Calculated properties

According to r2SCAN with HSE06 band edges, the point defect $\mathrm{Li_{Ca}}$ in Ca$_3$SbBO$_3$ (space group P6$_3$/mmc, #194) (site 4f at 1/3 2/3 0.61, in the growth that favours it most) (remark: further charges may be stable) has a charge-state 0 formation energy (E$_F$ at the VB maximum) of 0.78 eV and a charge-state -1 formation energy (E$_F$ at the VB maximum) of 1.64 eV. At the r2SCAN with HSE06 band edges level, interstitial H in fergusonite LuNbO4 (space group C2/c) (in the growth that favours it most) shows a charge-state +1 formation energy (E$_F$ at the VB maximum) of -1.69 eV, a charge-state 0 formation energy (E$_F$ at the VB maximum) of 2.45 eV and a charge-state -1 formation energy (E$_F$ at the VB maximum) of 6.22 eV.